DFT results

Compound & Symmetry & Case & Functional & Remark & Result \\
\hline
Cs2GeAs2 & Ibam & neutral Ge on the As site, 30-atom simulation cell & r2SCAN & - & calculated widest DOS gap near the Fermi level E_F 0.566 eV; calculated gap between the highest occupied and lowest unoccupied levels 0.566 eV \\
BaMgAuZn & R3m & - & rev-vdW-DF2 & doubtful: it includes the strain energy of another functional's geometry & formation energy -0.45 eV atom⁻¹ \\
NaBi2NbO6 & P21/c & - & MACE-MPA-0 (machine-learned potential) & - & K_0 70 GPa \\
Rb2PdP2 & Cmcm & neutral P interstitial, 30-atom simulation cell & SCAN+rVV10 & - & calculated widest DOS gap near the Fermi level E_F 0.564 eV; calculated gap between the highest occupied and lowest unoccupied levels 0.564 eV \\
BaCaAu2 & P4/mmm & Sr at the Ca position, 1 of 8 replaced & r²SCAN+SOC & - & near-Fermi-level density of states (DOS, window half-width ≈ 0.4 eV) 0.644 states/eV per atom \\
Fr2Sb2As & Fmmm & - & HSE06 & - & formation energy -0.38 eV atom⁻¹ \\
WMoRu5Ag & Amm2 & - & HISS & - & calculated energy band gap 0.00 eV \\
ScSbSe2Te & P1 & - & HSE06+D3(BJ) & - & calculated widest DOS gap near the Fermi level E_F 1.076 eV; calculated gap between the highest occupied and lowest unoccupied levels 1.076 eV \\
Y3ZnGa3Ge2 (10-10) & P-62m & film thickness 18.3 Å & WC & doubtful: it includes the strain energy of another functional's geometry & specific surface energy 1.13 J/m² \\
W2Mo2STe7 & P1 & Sb at the Te position (site 6 of 7), 1 of 14 replaced & rVV10 & doubtful: it relaxed to a cell whose proportions differ from the given one's by over 8% & net spin magnetisation per cell 0.359 μB; largest atomic spin magnetic moment 0.071 μB \\
CuInS2 (1 0 0) & Pnma & film thickness 6.4 Å & PBEsol & - & specific surface energy 0.41 J/m² \\
CsAu2P (0 1 0) & Cmcm & film thickness 14.4 Å & BLYP & - & electron affinity χ 1.62 eV \\
Hf2Zr2NbS10 & P-3m1 & neutral S monovacancy (site 3 of 5), 45-atom cell, μ_i = μ_i(pure element) & r²SCAN+D3(BJ) & - & energy of formation 4.54 eV \\
NiAs-type IrSn & P63/mmc & - & r2SCAN & - & near-Fermi-level density of states (DOS, window half-width ≈ 0.2 eV) 0.368 states/eV per atom; ⟨v_F⟩ 8.485 10⁵ m/s \\
MgScPt4Si2 & Amm2 & neutral Pt on the Si site (6-fold site), 24-atom cell, μ_i = μ_i(pure element) & PET-MAD-S 1.6 (machine-learned potential) & - & energy of formation 2.06 eV \\
Fe2Al (1 0 1) & I4/mmm & film thickness 13.6 Å & HISS & - & WF 3.74 eV \\
SrGa2S4 & I422 & - & r2SCAN & - & hole conductivity effective mass (directional harmonic mean) 0.866 m_0; isotropic shear modulus μ (Hill approximation) 25.05 GPa; Hill-averaged Young's modulus 62.09 GPa; second-order elastic constant C11 61.11 GPa; second-order elastic constant C12 24.02 GPa; second-order elastic constant C13 19.25 GPa \\
RbKSb2S4 & C2 & (100) surface, 19.0 Å film & HISS & - & IP 5.45 eV \\
calcium titanate-type MgAl2O4 & - & Ni at the Mg position, 1 of 6 replaced & r2SCAN & - & net spin magnetisation per cell 2 μB; largest atomic spin magnetic moment 1.651 μB \\
PdPtNi2Si4 & Pm & - & HSE06 & - & volume per atom 13.3 Å^3/atom \\
Zr2CoS4 & Cm & (010) surface, 5.4 Å film & r2SCAN & - & net magnetic moment μ 0.34 μB per atom \\
Mg2Zn3CdSe4Te2 & Cm & - & PBEsol & - & conduction-band effective mass 0.11 m_0 \\
CsRbHg3Sn2S8 & P1 & - & HISS+SOC & - & hole conductivity effective mass (directional harmonic mean) 1.390 m_0; enthalpy of mixing ΔH_mix from the P-1 end members Cs2Hg3Sn2S8 and Rb2Hg3Sn2S8 0.513 meV/atom \\
TiTa2NbC4 (1 1 0) & P4mm & film thickness 8.8 Å & HSEsol & - & calculated energy band gap 0.00 eV \\